Calculated properties

Q: What does HSE give for CaFeF<sub>4</sub> (I4/mcm, tetragonal)?
A: The size of the largest magnetic moment inside any iron atomic sphere is 3.46 μB.

Task: estimate the HSE result for Ra<sub>2</sub>TiTaO<sub>6</sub> (I4/mmm, tetragonal).
Answer: size of the largest magnetic moment inside any titanium atomic sphere 0.69 μB

Q: What does HSE give for Rb<sub>3</sub>Ag<sub>2</sub>CeBr<sub>9</sub> (C2/m, monoclinic)?
A: The size of the largest magnetic moment inside any cerium atomic sphere is 0.99 μB, the size of the largest magnetic moment inside any bromine atomic sphere is 0.17 μB and the size of the largest magnetic moment inside any silver atomic sphere is 0.16 μB.

Q: What does HSE give for Li3TiV4O8 (C2/m)?
A: The size of the largest magnetic moment inside any vanadium atomic sphere is 2.06 μB.

Q: What does HSE give for Ce3CmZr4O14 (R-3m)?
A: The largest site-projected moment magnitude in the curium atomic spheres is 6.40 μB and the size of the largest magnetic moment inside any cerium atomic sphere is 0.94 μB.

Q: What does HSE give for RhTi<sub>2</sub>Te<sub>4</sub> (C2/m, monoclinic)?
A: The size of the largest magnetic moment inside any titanium atomic sphere is 0.93 μB.

Q: What does HSE give for ordered Ta<sub>0.5</sub>Nb<sub>0.5</sub>Te<sub>2</sub> (P-6m2, hexagonal)?
A: The size of the largest magnetic moment inside any niobium atomic sphere is 0.69 μB and the size of the largest magnetic moment inside any tantalum atomic sphere is 0.45 μB.

Q: What does HSE give for Lu2CuB4O10 (P21/c)?
A: The size of the largest magnetic moment inside any copper atomic sphere is 0.75 μB.